Calculated properties

According to HSE06 ΔSCF on r²SCAN+rVV10 geometries, a Hf atom (in C10H11HfO; bonded to O and 10 C, and to O of the surface) of the adsorbed product of the step O-Hf(C5H5)2Cl* + H2O → O-Hf(C5H5)2(OH)* + HCl (earlier: HfCp2Cl2 binds at O-H and loses Cl as HCl) on silanol-terminated SiO2 (α-cristobalite, (101) face) with 4.9 single ≡Si–OH sites per nm² (surface concentration Γ = 0.61 nm⁻²) (remark: its lab check passed, but had no case like this; its calibration, in a metal, may not carry over; the product may have lower forms; less sure for a transition metal in a compound) has a binding energy Eb of the hafnium 4f7/2 level with respect to the vacuum level of the surface without adsorbates (calibrated to one measured line) of 21.87 eV.
At the LAK on r²SCAN geometries level, a Ga atom (bonded to 4 O at 1.83 to 1.86 Å) (the higher in coupling of 2 such) in InGaZnO4 in the amorphous phase (sample 8, generated by quenching, no defect introduced) (remark: such values missed their lab check; a learned potential made the glass) shows a ⁷¹Ga C_Q of 14.7 MHz.
At the ωB97M-V//r²SCAN+rVV10 level, HfCl4 adsorbed on a full inhibitor layer of aniline (bound by aniline + OH* → C6H6N* + H2O; 4.2 per nm²) on OH-terminated amorphous HfO2 (6.7 OH nm⁻²) (A = 1.19 nm² per cell) (remark: not checked against measurements; one patch of a glass that a learned potential made) shows a molecular ΔE_ads (negative for binding) of -0.69 eV.
According to DD-PBE0 on HSE06 geometries, interstitial Ti in diamond cubic Si (space group Fd-3m) (charge +2, spin 1, about C3v symmetry, nucleus: Si with 4 Si at 2.34 to 2.36 Å, 4.82 Å from the atom with the most spin, mean of 3 alike) (remark: the isotropic part lacks core polarization) has an isotropic hyperfine constant a(²⁹Si) of -11.4 MHz and a b(²⁹Si) (A∥ = a + 2b) of -0.72 MHz.